Calculated properties

According to PET-OMat-S (machine-learned potential), B4PAs2Sb (space group Pmm2, #25) (biaxially strained by -0.5% in the (100) plane) has an energy relative to the unstrained structure of 0.736 meV atom⁻¹ and an avg. in-plane stress (+ = tension) of -1.612 GPa.
According to PET-MAD-S 1.6 (machine-learned potential), scandium aluminum fluoride (Sc2AlF9) (space group P-3m1, #164) ((0001) biaxial strain, ε∥ = -2.4%, ε⊥ = 0) has an energy relative to the unstrained structure of 12.38 meV atom⁻¹ and an avg. in-plane stress (+ = tension) of -5.925 GPa.
At the LDA level, chalcopyrite cadmium tin arsenide (biaxially strained by -1.5% in the (100) plane) shows an energy relative to the unstrained structure of 2.808 meV atom⁻¹ and an avg. in-plane stress (+ = tension) of -1.118 GPa.
At the SevenNet-0 (machine-learned potential) level, Cu2CdHfSe2Te2 (space group Fmm2, #42) (biaxially strained by +0.5% in the (001) plane) shows an energy relative to the unstrained structure of 0.159 meV atom⁻¹ and an avg. in-plane stress (+ = tension) of 0.172 GPa.
At the PBEsol level, Sc2SSe2 (space group Immm, #71) (biaxially strained by +3% in the (001) plane) shows an energy relative to the unstrained structure of 18.21 meV atom⁻¹ and an avg. in-plane stress (+ = tension) of 4.296 GPa.
At the PET-OMat-S (machine-learned potential) level, strontium magnesium selenide (SrMgSe2) (space group R-3m, #166) ((0001) biaxial strain, ε∥ = +1.5%, ε⊥ = 0) shows an energy relative to the unstrained structure of 3.996 meV atom⁻¹ and an avg. in-plane stress (+ = tension) of 1.612 GPa.
At the r2SCAN level, tetragonal BaO2 (space group I4/mmm) (+1.5% uniaxial strain along [001], other dimensions held) shows an energy relative to the unstrained structure of 1.518 meV atom⁻¹ and an applied uniaxial stress (σ > 0 for tension) of 1.874 GPa.
According to PET-MAD-S 1.6 (machine-learned potential), wurtzite gallium nitride (space group P6_3mc, #186) ([1-100] axis strained uniaxially by +2.4%) has an energy relative to the unstrained structure of 5.836 meV atom⁻¹ and an applied uniaxial stress (σ > 0 for tension) of 6.924 GPa.
According to PBEsol, HgZn2SeTe2 (space group Imm2, #44) ([010] axis strained uniaxially by +1%) has an energy relative to the unstrained structure of 0.500 meV atom⁻¹ and an applied uniaxial stress (σ > 0 for tension) of 0.570 GPa.
According to GFN1-xTB (tight binding), α-tin (space group Fd-3m, #227) ([110]–[001] shear strain: +6.75%) has an energy relative to the unstrained structure of 12.75 meV atom⁻¹ and a τ of 1.557 GPa.
According to bond-order (force field), ZnTe (space group F-43m) (+2.4% uniaxial strain along [001]) has an energy relative to the unstrained structure of 2.054 meV atom⁻¹ and an applied uniaxial stress (σ > 0 for tension) of 1.019 GPa.
According to SevenNet-l3i5 (machine-learned potential), ordered Ta0.5Nb0.5As0.5P0.5 (space group Pc, #7) (biaxially strained by +1.5% in the (010) plane) has an energy relative to the unstrained structure of 8.627 meV atom⁻¹ and an avg. in-plane stress (+ = tension) of 5.244 GPa.
At the LDA level, barium hafnium sulfide (Ba2HfS4) (space group I4/mmm, #139) ((001) biaxial strain, ε∥ = -2.25%, ε⊥ = 0) shows an energy relative to the unstrained structure of 15.77 meV atom⁻¹ and an avg. in-plane stress (+ = tension) of -4.521 GPa.
According to PET-OMat-S (machine-learned potential), NiTi (space group P21/m) (+1.2% shear strain between [100] and [010]) has an energy relative to the unstrained structure of 0.484 meV atom⁻¹ and a τ of 0.933 GPa.
At the r2SCAN level, ordered Ga0.25Al0.75P0.5Sb0.5 (space group P-4m2, #115) ([001] axis strained uniaxially by +2%) shows an energy relative to the unstrained structure of 2.206 meV atom⁻¹ and an applied uniaxial stress (σ > 0 for tension) of 1.472 GPa.
At the rVV10 level, strontium aluminum telluride (SrAl2Te4) (space group I422, #97) (biaxially strained by -0.75% in the (001) plane) shows an energy relative to the unstrained structure of 0.642 meV atom⁻¹ and an avg. in-plane stress (+ = tension) of -0.403 GPa.
At the rSCAN level, ordered Sc0.25In0.25Al0.5N (space group P-4m2, #115) (biaxially strained by -1.2% in the (100) plane) shows an energy relative to the unstrained structure of 4.101 meV atom⁻¹ and an avg. in-plane stress (+ = tension) of -4.266 GPa.
At the r2SCAN+SOC level, rhodium aluminum sulfide (RhAl3S6) (space group R-3, #148) (uniaxially strained by +1.6% along [0001], zero transverse strain) shows an energy relative to the unstrained structure of 1.874 meV atom⁻¹ and an applied uniaxial stress (σ > 0 for tension) of 2.134 GPa.
According to r2SCAN+SOC, TeO2 (space group C2) (-1.5% biaxial strain in the (100) plane) has an energy relative to the unstrained structure of 1.318 meV atom⁻¹ and an avg. in-plane stress (+ = tension) of -0.889 GPa.
At the r2SCAN level, CsRb2MgBr5 (space group Immm) (+1.5% biaxial strain in the (100) plane, other dimensions held) shows an energy relative to the unstrained structure of 2.098 meV atom⁻¹ and an avg. in-plane stress (+ = tension) of 0.569 GPa.
According to Stillinger-Weber (force field), Hg4Zn3Se2Te5 (space group R3m) (+2.4% biaxial strain in the (11-20) plane, other dimensions held) has an energy relative to the unstrained structure of 11.83 meV atom⁻¹ and an avg. in-plane stress (+ = tension) of 2.582 GPa.
According to r2SCAN, VCoSi (space group F-43m) (+2.4% biaxial strain in the (001) plane, other dimensions held) has an energy relative to the unstrained structure of 21.41 meV atom⁻¹ and an avg. in-plane stress (+ = tension) of 10.49 GPa.
According to PBEsol, ordered Cd0.2Hg0.4Zn0.4Se (space group I-4m2, #119) (biaxially strained by +1% in the (001) plane) has an energy relative to the unstrained structure of 0.824 meV atom⁻¹ and an avg. in-plane stress (+ = tension) of 0.505 GPa.
According to rVV10, ThSe2Cl2 (space group C2/m, #12) (biaxially strained by +3% in the (001) plane) has an energy relative to the unstrained structure of 10.20 meV atom⁻¹ and an avg. in-plane stress (+ = tension) of 1.797 GPa.
At the rVV10 level, ordered InTe0.25Se0.5S0.25 (space group Cm, #8) (biaxially strained by -3% in the (100) plane) shows an energy relative to the unstrained structure of 12.47 meV atom⁻¹ and an avg. in-plane stress (+ = tension) of -2.228 GPa.
At the AM05 level, bismuth gallium oxide (BiGaO3) (space group Cm, #8) ((001) biaxial strain, ε∥ = +2%, ε⊥ = 0) shows an energy relative to the unstrained structure of 7.695 meV atom⁻¹ and an avg. in-plane stress (+ = tension) of 4.777 GPa.
According to SevenNet-l3i5 (machine-learned potential), strontium indium oxide (Sr3InO) (space group Pm-3m, #221) (biaxially strained by +2% in the (001) plane) has an energy relative to the unstrained structure of 4.499 meV atom⁻¹ and an avg. in-plane stress (+ = tension) of 1.211 GPa.
According to r2SCAN+D3(BJ), ordered Mg0.2Hg0.8S0.8Se0.2 (space group R3m, #160) (biaxially strained by +1.6% in the (0001) plane) has an energy relative to the unstrained structure of 3.738 meV atom⁻¹ and an avg. in-plane stress (+ = tension) of 1.461 GPa.
According to PET-MAD-S 1.6+D3(BJ) (machine-learned potential), tetragonal zirconia ([100] axis strained uniaxially by +3%) has an energy relative to the unstrained structure of 7.915 meV atom⁻¹ and an applied uniaxial stress (σ > 0 for tension) of 7.365 GPa.
According to HSE06, ordered HgSe0.5Te0.5 (space group R3m, #160) (biaxially strained by +4.5% in the (11-20) plane) has an energy relative to the unstrained structure of 30.40 meV atom⁻¹ and an avg. in-plane stress (+ = tension) of 3.086 GPa.
At the WC level, Sc4PSe3 (space group Pm-3m) (-1% biaxial strain in the (111) plane) shows an energy relative to the unstrained structure of 1.825 meV atom⁻¹ and an avg. in-plane stress (+ = tension) of -1.438 GPa.
At the PBEsol level, calcium zinc oxide (CaZn7O8) (space group P3m1, #156) (biaxially strained by +1.5% in the (10-10) plane) shows an energy relative to the unstrained structure of 2.696 meV atom⁻¹ and an avg. in-plane stress (+ = tension) of 2.360 GPa.